Calculated properties

- Ba2Pd3Ga [Cmcm, No. 63]: DFT-r2SCAN magnitude of CQ(Ga) 29.9 MHz, highest NQR transition frequency for Ga 15.2 MHz
- TiVW [P4/nmm]: DFT-r2SCAN number of 3d electrons per titanium atom in filled states 2.9, centre of gravity of the occupied Ti 3d states with respect to the Fermi energy -1.42 eV, number of 3d electrons per vanadium atom in filled states 3.9, centre of gravity of the occupied V 3d states with respect to the Fermi energy -1.45 eV, number of 5d electrons per tungsten atom in filled states 5.1, centre of gravity of the occupied W 5d states with respect to the Fermi energy -2.04 eV
- Cu2VGe [P4/mmm]: DFT-r2SCAN shear modulus μ 72.0 GPa, Young modulus 183 GPa, Poisson ratio (ν) 0.27, crystal density 8.06 g/cm3, B 135 GPa, A^U 0.55
- SnS2 [Ibam, No. 72]: DFT-HSE06 calculated band gap 3.03 eV; vs experiment: SnS2 (P-3m1): band gap 2.22 eV (single crystal, n-type, grown by chlorine vapor transport)
- PaFe4P12 [Im-3, No. 204]: r2SCAN shifted to the HSE06 gap direct contribution to the absorption coefficient at 589 nm 2.1 per μm, theoretical maximum power conversion efficiency of a 0.5 μm thick solar cell from direct absorption 26.4 %
- Se [P3221, No. 154]: r2SCAN+rVV10 shifted to the HSE06 gap calculated E_onset − Eg 0.04 eV, direct optical absorption onset E_onset at 10 μm⁻¹ 2.39 eV, direct contribution to the absorption coefficient at 589 nm 5.3 per μm, theoretical maximum power conversion efficiency of a 0.5 μm thick solar cell from direct absorption 22.7 %
- ScGe2TaO8 [I-4m2, No. 119]: DFT-r2SCAN magnitude of CQ(Ta) 1309 MHz, highest NQR transition frequency for Ta 280 MHz
- Pd4Pt5Ga4 [I4/m, No. 87]: DFT-r2SCAN shear modulus μ 46.8 GPa, Young modulus 130 GPa, Poisson ratio (ν) 0.39, crystal density 14.5 g/cm3, B 196 GPa, A^U 0.15
- K2(PF6)F2 [C2/m]: DFT-r2SCAN volume per atom 16.1 Å^3/atom
- La3RhIn5 [P-62m, No. 189]: DFT-r2SCAN D(EF) 0.47 per eV per atom
- SrSeO4 [I41/a, No. 88]: DFT-r2SCAN in-plane (ab) hole effective mass 8.8 mₑ, effective hole mass along the crystallographic c axis 8.8 mₑ
- Sm2GeB2O8 [Pbcn, No. 60]: DFT-r2SCAN main component Vzz of the EFG tensor at Ge -6.07 ×10²¹ V/m², η of the EFG at Ge 0.32, magnitude of CQ(Ge) 28.8 MHz, highest NQR transition frequency for Ge 4.75 MHz, main component Vzz of the EFG tensor at B -0.61 ×10²¹ V/m², η of the EFG at B 0.32
- K2ZrTeS2 [Cmcm, No. 63]: r2SCAN+rVV10 volume per atom 30.6 Å^3/atom
- SrSbS2I [P21/m, No. 11]: r2SCAN+rVV10 magnitude of CQ(Sb) 366 MHz, highest NQR transition frequency for Sb 99.3 MHz, main component Vzz of the EFG tensor at I -4.25 ×10²¹ V/m², η of the EFG at I 0.78, magnitude of CQ(I) 70.7 MHz, highest NQR transition frequency for I 19.4 MHz
- C10H8I2N2O2Pb [C2/c]: r2SCAN + spin-orbit coupling r2SCAN+SOC band gap 2.32 eV
- Mg4IrPtAl2 [P-6m2, No. 187]: DFT-r2SCAN shear modulus μ 50.6 GPa, Young modulus 130 GPa, Poisson ratio (ν) 0.28, crystal density 6.36 g/cm3, B 96.1 GPa, A^U 0.15
- Fr2PaBr6 [Fm-3m]: r2SCAN+rVV10 spin splitting between the valence band edges 2.41 eV, opposite-spin conduction band edge above the CBM 0.49 eV
- Ru4InSn6 [I-42m, No. 121]: DFT-r2SCAN number of 5s electrons per tin atom in filled states 1.4, centre of gravity of the occupied Sn 5s states with respect to the Fermi energy -7.21 eV, number of 5p electrons per tin atom in filled states 2.4, centre of gravity of the occupied Sn 5p states with respect to the Fermi energy -3.00 eV
- Mn5SnO8 [C2, No. 5]: r2SCAN+U bulk-to-shear modulus ratio 2.97, longitudinal wave velocity 6.32 km/s, transverse elastic wave velocity vt 3.05 km/s, average elastic wave velocity vm 3.43 km/s, θD 447 K, amorphous limit of the lattice thermal conductivity 1.3 W/m-K
- YMgZr2Ir4 [R-3m, No. 166], recoil-free γ-ray resonance absorption by iridium-193: DFT-r2SCAN average Mössbauer isomer shift (IS) referenced to iridium metal 1.09 mm/s
- Cu9Se8 [R3m, No. 160]: DFT-r2SCAN average QTAIM atomic volume of Cu 14.0 Å^3, average QTAIM atomic volume of Se 25.8 Å^3
- Na4BaCu3F12 [Im-3, No. 204]: r2SCAN+U calculated band gap 3.66 eV
- K2Np2O7 [Imma]: DFT-r2SCAN electron effective mass along the b axis 2.5 mₑ, electron m* (∥ a) 3.8 mₑ, electron mass parallel to the c-axis 5.3 mₑ
- YRuIrB2 [I-4m2, No. 119]: DFT-r2SCAN average QTAIM atomic volume of Y 14.7 Å^3, average QTAIM atomic volume of Ru 16.9 Å^3, average QTAIM atomic volume of Ir 19.3 Å^3, average QTAIM atomic volume of B 10.5 Å^3
- Na3PdBr6 [R-3, No. 148]: r2SCAN+rVV10 magnetization 0.042 T, P(EF) 98 %
- YCu3Ni4O12 [Im-3]: r2SCAN+U ΔHf -1.22 eV atom⁻¹
- FeCrO3 [R-3, No. 148]: r2SCAN+U number of 3d electrons per iron atom in filled states 5.7, centroid of the occupied Fe 3d PDOS (E_VBM = 0) -6.13 eV, number of 3d electrons per chromium atom in filled states 4.1, centroid of the occupied Cr 3d PDOS (E_VBM = 0) -2.28 eV, number of 2p electrons per oxygen atom in filled states 5.1, centroid of the occupied O 2p PDOS (E_VBM = 0) -3.62 eV
- EuDy2S4 [Pnma, No. 62]: DFT-r2SCAN ΔHf -2.45 eV atom⁻¹
- Rb2AmP4O12 [I-4, No. 82]: DFT-r2SCAN average electron effective mass 0.50 mₑ
- Co3TeO8 [P1, No. 1]: r2SCAN+U number of 2p electrons per oxygen atom in filled states 4.9, centroid of the occupied O 2p PDOS (E_VBM = 0) -3.85 eV
- SrP2S6 [C2/c, No. 15]: r2SCAN+rVV10 electron density-of-states effective mass 4.9 mₑ, effective density of states in the conduction band at 300 K 2.7e+20 cm⁻³, spacing of the two lowest CBs 0.00 eV, mh 1.4 mₑ, valence-band density-of-states effective mass 2.5 mₑ, effective density of states in the valence band at 300 K 9.8e+19 cm⁻³
- Ce2NiIr [P21/m, No. 11]: DFT-r2SCAN D(EF) 1.60 per eV per atom